Computed values

HfN2Ti (I41/amd, No. 141) by r2SCAN -> formation energy ΔEcp relative to the most competing phases 39 meV/atom, N(EF) 0.38 per eV per atom